DFT results

Compound & Space group & System & Theory & Remark & Result \\
\hline
gas-phase abstraction Ir(MeCp)(chd) + NH2 → Ir(cyclo[CH2CHCHCHCHCH])(MeCp) + NH3 & - & chd: 1,3-cyclohexadiene & PW6B95-D3(BJ)//ωB97X-D3(BJ) & the same calculation in ωB97M-V missed its lab check on transition metals' reaction enthalpies & reaction enthalpy at 298 K -78.4 kJ/mol \\
bare Mo(110) & - & C atom (in C4H12NSi; bonded to 3 H and Si; C-Si 1.90 Å) of reacted SiMe3(NMe2) (split into C4H12NSi (on Mo) and CH3 (on Mo)), coverage 0.89 per nm² & PBEsol ΔSCF on r²SCAN+rVV10 geometries & not checked against measurements; other products may be lower & core-level C 1s binding-energy shift (relative to C bonded to 3 H and Si in gaseous SiMe3(NMe2), after adding the adsorbate-free surface's work function) -0.72 eV \\
4H-SiC & - & interstitial nitrogen, 4H polytype, charge -1, atom: Si with 1 N at 1.63 Å and 3 C at 1.85 to 1.88 Å, 1.6 Å from the defect & DFT (r2SCAN) & - & Bader charge of Si (ground state) 2.81 e; change in the Bader charge of Si (from the perfect crystal) 0.08 e \\
amorphous Al2O3 surface with OH at an areal density of 7.2 nm⁻² & - & surface O atom (bonded to 2 Al; accepting an H bond from N; 2.4 Å below the adsorbate-free surface's top heavy atom) beside reacted Mo(NMe2)4 (turned into C8H25MoN4 (with H from the slab, on O)), 0.90 nm⁻² coverage & r²SCAN on r²SCAN+rVV10 geometries & one small patch, and a learned potential made the glass; the surface is metastable, as it has a lower form; other products may be lower & Bader charge of O (ground state) -1.62 e; Bader charge of O (with the core hole, counting its charge) -0.92 e \\
the gas-phase reaction MoOF3 + NH3 → MoOF2(NH2) + HF & - & - & PBE0-D3(BJ) & not checked against measurements; the saddle lies below the separated products; the barrier from the reactants' complex may be much higher & activation enthalpy at 298 K (one step, from separated reactants) 9.4 kJ/mol; activation entropy at 298 K and 1 bar (one step, from separated reactants) -153 J/(mol K) \\
orthorhombic (oIII, Pca2_1) HfO2 with 3.12% of its oxygen sites left vacant without charge compensation & - & (111) film at -2% biaxial strain, Hf32O62 cell, uniform polarization reversal with the polar and spacer layers swapping roles & r²SCAN+rVV10 & - & mean travel of the anions relative to the cations 0.605 Å; effective charge of an anion over its travel -2.02 e \\
free-standing (001) slab of polar orthorhombic (Pca21) Hf0.5Zr0.5O2 with 12 cation layers & - & Ps along c, interleaved Hf and Zr atomic layers, each surface carrying 2 H2O and the positive one donating 1 H⁺ to the negative one, counts per 26 Å² cell & one-shot HSE06 on r²SCAN+rVV10 orbitals and geometries & this method missed its lab check; sensitive to the arrangement of H; the k-mesh can miss a band edge & ionisation energy (from the bulk band edge, polarization's positive face) 7.00 eV; ionisation energy (from the bulk band edge, polarization's negative face) 5.99 eV \\
diamond-cubic Ge & Fd-3m & Li on Ge's site, charge -3, Li relaxed off the site, like an interstitial beside a vacancy, no free-carrier scattering, 1e20 defects/cm³, 300 K, relaxation-time approximation & PBEsol (partly with r²SCAN force constants) + T-matrix and Boltzmann transport & the same calculation in r2SCAN missed its lab check on dopants that give free carriers; rough, as its electronic state depends on the k-points; the host's gap nearly or wholly closes in this functional; rough, as a distortion around the defect is nearly unstable; the force constants are rough; sensitive to a small gap between the defect's levels & phonon frequency (below which 50% of the heat is carried) 0.65 THz; phonon mean free path (below which 50% of the heat is carried) 1100 nm \\
β-Si3N4 (0001) surface with NH2 and NH densities of 6.0 and 6.0 nm⁻², respectively & - & reaction N-AlMe(OiPr)* + NH3 → N-Al(NH2)(OiPr)* + CH4 (co-reactant's ligand exchange; following N-H* + AlMe2(OiPr) → N-AlMe(OiPr)* + CH4; the grafted Al is bonded to one N and two NH2 of the surface), surface cell area 1.50 nm² & transition-state theory on RPBE//r²SCAN+rVV10 & r2SCAN+rVV10 missed its lab check on barriers; a lower path may exist & log10 of the rate of crossing the barrier in s⁻¹ (from the gas at 1 Torr, per free site, 100 °C) -6.5; log10 of the rate of crossing the barrier in s⁻¹ (from the gas at 1 Torr, per free site, 200 °C) -4.5; log10 of the rate of crossing the barrier in s⁻¹ (from the gas at 1 Torr, per free site, 300 °C) -3.1; log10 of the rate of crossing the barrier in s⁻¹ (from the gas at 1 Torr, per free site, 400 °C) -2.1 \\
amorphous indium-zinc oxide (1:5 In:Zn) & - & O atom (bonded to 1 In and 3 Zn; 2.93 Å from the defect) at interstitial H (charge -1; as a hydroxyl; nearest metals Zn at 2.3 Å, Zn at 2.4 Å, Zn at 2.4 Å, Zn at 2.5 Å and In at 2.8 Å) & LAK on r²SCAN geometries & such values missed their lab check; a learned potential made the glass; it may ionize in a larger cell; metals trap two of the electrons, and in HSE06 such forms are almost never as stable as charge +1 & quadrupole coupling C_Q of ¹⁷O -1.31 MHz \\
amorphous indium-gallium oxide (1:2 In:Ga) & - & In atom (bonded to 6 O; 3.64 Å from the defect) at interstitial H (charge -1; as H on metal; nearest metals In at 1.8 Å, In at 2.0 Å, Ga at 2.8 Å, In at 3.0 Å and In at 3.6 Å) & DFT (r2SCAN) & such values missed their lab check, which had only other elements; a learned potential made the glass; usually not the lowest form at this charge; includes a lasting rearrangement of the glass & quadrupole coupling C_Q of ¹¹⁵In 153 MHz; field-gradient asymmetry η 0.80 \\
Ru(OH)(ad) + H(ad) → Ru(ad) + H2O(ad) on Ru(10-15) & - & - & optB88-vdW//rev-vdW-DF2 & this method puts whole depositions too far uphill & reaction energy (each species adsorbed separately) 0.74 eV \\
a-SiO2 slab with 4.1 surface OH per nm² & - & reaction [C11H19O2]* + HfCp(NMe2)3 → NMe2* + [C11H19O2]Hf(C5H5)(NMe2)2* (HfCp(NMe2)3 = (cyclopentadienyl)tris(dimethylamido)hafnium) at a full inhibitor layer of 2,2,6,6-tetramethyl-3,5-heptanedione (enol) (bound by Hthd + OH* → C11H19O2* + H2O; 1.4 per nm²), less one molecule per cell,, supercell area 1.45 nm², p_gas = 10 Pa & transition-state theory on rev-vdW-DF2//r²SCAN+rVV10 & not checked against measurements; an unconfirmed saddle; one patch of a glass that a learned potential made; the slab has a lower form; with estimated vibrations & log10 of the rate constant of the reaction from the adsorbed state in s⁻¹ (250 °C) -19.6 \\
TiN(111), with a full layer of O in the places of the next N, and H on one O in three & - & O atom (bonded to Ru) of intact adsorbed RuO4, coverage 1.08 per nm² & r²SCAN on r²SCAN+rVV10 geometries & an idealized termination; partly dissociated, with a bond stretched by over 18%; a bond of the surface opens; a charge-transfer final state, so the main line may lie higher & Bader charge of O (with the core hole, counting its charge) -0.51 e; adsorbate's gain of Bader electrons with the core hole (which overstates the charge transfer) 0.95 \\
gas-phase reaction SnCl2(NH2)2 → SnCl2(NH2) + NH2 & - & - & r²SCAN-D4//PBE0-D3(BJ) & not checked against measurements & bond dissociation enthalpy at 298 K 271.7 kJ/mol \\
Ir(111)-(2×2) with 0.25 ML of O in fcc sites & - & C atom (in C2H5; bonded to 3 H and C) of reacted ZnEt2 (split into C2H5Zn (on Ir) and C2H5 (on Ir)), 0.98 nm⁻² coverage & RPBE ΔSCF on r²SCAN+rVV10 geometries & not checked against measurements; other products may be lower & core-level C 1s binding-energy shift (relative to C bonded to 3 H and C in gaseous ZnEt2, after adding the adsorbate-free surface's work function) -1.43 eV \\
the gas-phase reaction Ti(C5Me5)Et3 → Ti(C5Me5)Et2 + Et & - & - & a collision-limit estimate on ωB97M(2)//PBE0-D3(BJ) & not checked against measurements & log10 of an upper bound on the high-pressure rate constant in s⁻¹ (200 °C) -4.5; log10 of an upper bound on the high-pressure rate constant in s⁻¹ (300 °C) -0.3; log10 of an upper bound on the high-pressure rate constant in s⁻¹ (400 °C) 2.6 \\
gas-phase reaction GaCp + H2O → Ga(OH) + CpH & - & - & r²SCAN-D4//PBE0-D3(BJ) & not checked against measurements; the barrier from the reactants' complex may be much higher & activation enthalpy at 298 K (one step, from separated reactants) 52.8 kJ/mol \\
fluorinated wurtzite ZnO(10-10), with 11.9 F per nm² & - & ligand transfer F* + Hacac → acac* + HF, which hands acac to a top Zn atom (originally bonded to 4 F and 1 O), 1.34 nm² cell & r²SCAN+rVV10 & the surface is metastable, as it has a lower form & Bader charge of the reacting F atom at the transition state -0.76 e; Bader charge of the reacting H atom at the transition state 0.68 e \\
clean Co(0001) surface & - & reaction MoO2Cl2 → MoOCl2* + O* at a full inhibitor layer of butanethiol (bound by BuSH → C4H9S* + ½ H2; 6.1 per nm²), 1.47 nm² surface unit cell & r²SCAN+rVV10 & the inhibitors move aside, over an unknown barrier & Bader charge of the reacting Co atom at the transition state 0.38 e; Bader charge of the reacting Mo atom at the transition state 1.55 e; Bader charge of the reacting O atom at the transition state -1.07 e \\
amorphous mixed oxide of indium, gallium and zinc in the atomic proportions 10:1:1 & - & O atom (neighbours In at 2.08 Å (which has 5 O), In at 2.17 Å (5 O), In at 2.31 Å (6 O), In at 2.42 Å (6 O); 2.47 Å from the defect) at an O vacancy (charge +2; the missing O was bonded to 4 In; nearest metals In at 2.3 Å, In at 2.4 Å, In at 2.4 Å, In at 2.8 Å and In at 3.4 Å) & DFT (r2SCAN) & such values missed their lab check; a learned potential made the glass & quadrupole coupling C_Q of ¹⁷O 2.58 MHz; field-gradient asymmetry η 0.35 \\
the gas-phase reaction PI2 → PI + I & - & - & ωB97M(2)//PBE0-D3(BJ) & - & bond dissociation enthalpy at 298 K 194.0 kJ/mol \\
gaseous InF2(OCH3) & - & - & r²SCAN+rVV10 & - & dimerisation energy (per dimer, negative if bound) -2.59 eV \\
short-circuited SrRuO3/BaTiO3/SrRuO3 (001) capacitor with a tetragonal P4mm film and RuO2-terminated electrodes & - & 17 cation planes thick, ending in BaO, cubic perovskite SrRuO3 strained to fit the film, abrupt single-domain model, with Ca in place of all the outermost cations at its top interface, polarized away from the top interface, planes counted from the interface that the polarization points away from & r²SCAN+rVV10 & not checked against measurements & density of states at the Fermi level in cation plane 13 2e-05 per eV per cation; density of states at the Fermi level in cation plane 14 0.0031 per eV per cation; density of states at the Fermi level in cation plane 15 0.00086 per eV per cation; density of states at the Fermi level in cation plane 16 0.048 per eV per cation; density of states at the Fermi level in cation plane 17 0.025 per eV per cation \\